Calculated properties

Q: What does r2SCAN on HSE06 geometries give for a Nb_Hf-S_O pair in monoclinic hafnium oxide (charge 0, spin 1/2, on the O site with 3 Hf at a mean 2.08 Å, about C1 symmetry, nucleus: Hf with 7 O at 2.04 to 2.23 Å, 3.49 Å from the atom with the most spin) (remark: hardly checked against measurements for such a metal; the isotropic part lacks core polarization)?
A: The isotropic hyperfine coupling constant of ¹⁷⁷Hf is 11.4 MHz and the ¹⁷⁷Hf anisotropic hyperfine parameter b (A∥ = a + 2b) is 0.38 MHz.